Compound & Case & Theory & Result \\
\hline
aluminum nitride & complex formed by a Li-on-Al substitution and an Y-on-Al substitution, charge -1, spin 1/2, about Cs symmetry, nucleus: Al with 4 N at 1.87 to 1.90 Å, 3.09 Å from the atom with the most spin & HSE06 hybrid DFT & quadrupole coupling eQVzz/h of ²⁷Al -1.70 MHz; field-gradient asymmetry η 0.08; net spin on the atom (in its Voronoi cell) -0.001 electrons; net p spin on the atom (in its PAW sphere) -0.001 electrons \\
α-alumina & interstitial Ni, charge +3, spin 1/2, about Ci symmetry, nucleus: Al with 6 O at 1.80 to 2.12 Å, 2.85 Å from the atom with the most spin, mean of 2 alike & DD-PBE0 on HSE06 geometries & quadrupole coupling eQVzz/h of ²⁷Al 3.09 MHz; net spin on the atom (in its Voronoi cell) -0.001 electrons \\